CaPtPd2 (P4/mmm) / PET-OMat-S (machine-learned potential) / B_0: 106 GPa
FeTe (Cmcm) / AM05 / magnetization M: 0.00 μB per atom
Sr2TeSe2 (I4/mmm), at 1 GPa / HSE06 / volume per atom: 30.2 A^3/atom
Na3Ba2SrAsSb2 (Amm2) / HSE06 / calculated min. direct gap: 1.420 eV
MnFe5CoGe (P2/m), P2/m configuration, 32% heteroatomic pairs / PBEsol / volume per atom: 11.2 A^3/atom
baddeleyite (ZrO2) / PBEsol (remark: doubtful) / m_h* (harmonic average over directions): 2.732 m0
NpSbTe (P4/nmm) / HSE03 / magnetization M: 1.24 μB per atom
CaZnSiGeN4 (I-4), +2% (001) biaxial strain / HSE06+BSE / BSE refractive index at 589 nm: 2.372
LaTlS2 (R-3m) / PBEsol / conduction-band effective mass: 0.99 m0
MoTe2 (P63mc) / r2SCAN+rVV10 / density ρ: 7.650 g/cm3 / ⟨d_NN⟩: 2.737 angstrom / a-axis length: 3.517 angstrom / lattice parameter c: 14.23 angstrom / mean bond length between the Mo site and its 6 nearest neighbours: 2.737 angstrom [measured: MoTe2 (hexagonal, P63/mmc): density = 7.7 g/cm³ (298 K)]
Ca2IrZnC (P4/mmm), at 5 GPa / HSE06 / near-Fermi-level density of states (DOS, window half-width ≈ 0.2 eV): 0.309 states/eV per atom
ordered CdS0.75Te0.25 (Cmmm) / PET-MAD-S 1.6 (machine-learned potential) / volume per atom: 22.1 A^3/atom
CaZn2O3 (Immm), at 5 GPa / HSE06+BSE / BSE refractive index at 589 nm: 2.083
NaBeBi (P4/nmm) / HSE06 / calculated min. direct gap: 0.825 eV / m_h* (harmonic average over directions): 0.139 m0
MnFeB8 (P2/m) / HSEsol / magnetization M: 0.07 μB per atom
YLu5Ru4Ni2 (I4/mmm), at 4.5 GPa / SCAN+rVV10 / calculated band-gap energy: 0.00 eV
Li3ScAs2 (P-3m1) / SevenNet-l3i5 (machine-learned potential) / B_0: 57 GPa
Mg3La2O6 (R3m) / LDA / m_h* (harmonic average over directions): 2.144 m0
Cs2KSnOF5 (I4mm), -0.8% axial strain in the [110] direction / HSE12 / calculated band-gap energy: 5.23 eV
Y6UO12 (R-3) / r2SCAN / calculated band-gap energy: 2.16 eV
TlSb2 (P6/mmm), using the TlBi2 cell parameters / LDA / near-Fermi-level density of states (DOS, window half-width ≈ 0.2 eV): 0.521 states/eV per atom
Zn2Sc3AlO8 (R-3m) / r2SCAN / m_h* (harmonic average over directions): 1.018 m0
Nb4GaS8 (F-43m), at 8 GPa / WC / near-Fermi-level density of states (DOS, window half-width ≈ 0.4 eV): 0.466 states/eV per atom
HfMo3N4 (C2/m), -2% axial strain in the [001] direction / vdW-DF-cx / near-Fermi-level density of states (DOS, window half-width ≈ 0.2 eV): 0.353 states/eV per atom
body-centered cubic Ag3PO4, +1.6% axial strain in the [001] direction / r2SCAN / median of the energy distribution of optical transitions: 8.257 eV / E_strain: 0.550 meV atom⁻¹ / axial stress under uniaxial loading (tensile positive): 0.901 GPa
MoCo5 (Cmmm) / HSE06 (remark: doubtful: it relaxed to a cell whose proportions differ from the given one's by over 8%) / calculated band-gap energy: 0.00 eV
ScMnPt2 (P4/mmm), -2.4% biaxial strain in the (001) plane / r2SCAN / magnetization M: 0.98 μB per atom
YPd2Al (P63/mmc), +2% (0001) biaxial strain / vdW-DF2 / near-Fermi-level density of states (DOS, window half-width ≈ 0.2 eV): 0.537 states/eV per atom
VWS3Se (P3m1) / HISS / magnetization M: 0.17 μB per atom
SnZn3 (Pm-3m) / PBEsol / volume per atom: 17.4 A^3/atom
WFeNi6 (P4/mmm), at 10 GPa / r2SCAN / near-Fermi-level density of states (DOS, window half-width ≈ 0.2 eV): 0.882 states/eV per atom / spin polarisation near the Fermi level: -10.81 % / maximum site-projected spin moment: 3.228 μB
PdIn5 (P4/mmm), -1.5% axial strain in the [110] direction / PET-OMat-S (machine-learned potential) / volume per atom: 26.7 A^3/atom